DFT results

Within rev-vdW-DF2, a sheet of ZrS2Br2 (P-1) (4 layers) is found to have an electron effective mass of 2.77 m_e.
A sheet of Li2TeI6 (R-3) (2 layers) was studied in r²SCAN+rVV10+SOC, where its electron effective mass equals 1.60 m_e.
Within optPBE-vdW, RuTlF6 (R-3m) is found to have an electron effective mass of 1.98 m_e.
MgCuAgTiS4 (I-4) was studied in HSE06 hybrid DFT, where its electron effective mass equals 0.96 m_e.
Within r2SCAN meta-GGA, Al5NP4 (Imm2) is found to have an electron effective mass of 0.42 m_e.
Within r2SCAN meta-GGA, Li2TeF6 (P-31m) (remark: doubtful) is found to have an electron effective mass of 1.68 m_e.
MgCdS2 (Cm) was studied in vdW-DF-cx, where its electron effective mass equals 0.20 m_e.
Within DFT (PBEsol), Na3Sr3As2Sb (P-62m) is found to have an electron effective mass of 0.12 m_e.
Within DFT (PBEsol), K2TiBr4I2 (C2/m) (remark: doubtful) is found to have an electron effective mass of 1.60 m_e.
Within r²SCAN+D3(BJ), AgZn2AlSe4 (Fmm2) is found to have an electron effective mass of 0.14 m_e.
Within DFT (PBEsol), Sc4GeO8 (C2/m) is found to have an electron effective mass of 0.82 m_e.
LiCuAlGaSe4 (I-4) was studied in DFT (PBEsol), where its electron effective mass equals 0.15 m_e.
Ca5S4Se (C2/m) was studied in r2SCAN meta-GGA (remark: doubtful), where its electron effective mass equals 0.42 m_e.
Within OFR2, Zn6Se4TeS (C222) is found to have an electron effective mass of 0.12 m_e.
Within r2SCAN meta-GGA, Zn3Se2Te (I-4m2) is found to have an electron effective mass of 0.12 m_e.
A sheet of Ge4SSe3 (Cmc21) (1 layer) was studied in HLE16, where its electron effective mass equals 0.23 m_e.